Br6In2ScTl [R-3] | HSE06 | calculated E_g: 3.24 eV
GeRb2Se3 [C2/m] | r²SCAN+rVV10 | calculated E_g: 1.81 eV
perovskite CaO3Sn | HSE06 | calculated E_g: 4.19 eV [experiment: optical gap 4.44 eV (perovskite)]
Cs3AcBi2O6 [P-3m1] | HSE06 | calculated E_g: 3.94 eV
Br8Fe2Mn [C2/m] | HSE06 | calculated E_g: 2.57 eV
F5HRu [C2/c] | HSE06 | calculated E_g: 3.32 eV
B2H11LiN2 [P21/c] | r²SCAN+rVV10 | calculated E_g: 5.33 eV
CuSi64 [R-3m] | r²SCAN | calculated E_g: 0.00 eV
Cd2Ti3O8 [C2/m] | HSE06 | calculated E_g: 4.12 eV
C2H10N2O12S4Zn3 [C2/c] | HSE06 | calculated E_g: 6.32 eV
CeNaO12P4 [P21/c] | r²SCAN+U | calculated E_g: 2.02 eV
C2EuMgO6 [R-3] | HSE06 | calculated E_g: 3.33 eV
O24P6TiV5 [P1] | HSE06 | calculated E_g: 0.59 eV
GaNaTe2 [I4/mcm] | HSE06 | calculated E_g: 0.86 eV
Al4As4SeZn [R3m] | GW (G₀W₀@r²SCAN) | calculated E_g: 2.47 eV
CrGa2Hf6 [P-62m] | r²SCAN | calculated E_g: 0.00 eV
AgPSe4Tl2 [I-4] | HSE06 | calculated E_g: 1.76 eV
FeNi2O24P6V3 [P1] | r²SCAN+U | calculated E_g: 0.42 eV
C13H14O7 [C2/c] | HSE06 | calculated E_g: 3.39 eV
C12H12CoN2O6V2 [P-1] | HSE06 | calculated E_g: 3.16 eV
Rb3Sc3HfSe8 [R-3m] | r²SCAN+rVV10 | calculated E_g: 1.44 eV
CoCuNiO4 [C2/m] | r²SCAN+U | calculated E_g: 0.00 eV
MgCu2-type Al2Ca | r²SCAN | calculated E_g: 0.00 eV
F6GaRh [C2/m] | HSE06 | calculated E_g: 4.12 eV
Co2S3 [P21/m] | HSE06 | calculated E_g: 0.59 eV
BaNi3 [P63/mmc] | r²SCAN | calculated E_g: 0.00 eV
BrCs2I5Re [I4mm] | HSE06 | calculated E_g: 2.13 eV
SeSiTe2Y4 [P2/m] | r²SCAN+rVV10 | calculated E_g: 0.00 eV
FPSrZn [P4/nmm] | HSE06 | calculated E_g: 1.71 eV
CaMg6VO8 [P4/mmm] | HSE06 | calculated E_g: 2.91 eV
Br2C6F4 [P21/c] | r²SCAN+rVV10 | calculated E_g: 3.38 eV
C2La2Se [C2/c] | r²SCAN | calculated E_g: 0.00 eV